Computed values

Crystal; Space group; Case; Functional; Remark; Mean electron mass [electron masses]
RuTa₂ZrBa₄O₁₂; #166; -; HSE06; -; 0.89
RbKZrCl6; I-4; -; r²SCAN; doubtful; 2.43
Cd2HgSSe2; Cmc21; -; r2SCAN+D3(BJ)-ATM; -; 0.07
Mo₂Nb₂O₁₁; #166; -; optB86b-vdW; -; 0.65
SnLiBr₃; #36; two-dimensional structure, 1-layer; rev-vdW-DF2; -; 0.53
Al₂GaPSb₂; #44; -; LDA; -; 0.17
Cr₃Rb₂CsSe₆; #8; -; PBEsol; doubtful; 0.42
Ga₂AlCd₃As₃Se₃; #8; -; HSE06; -; 0.08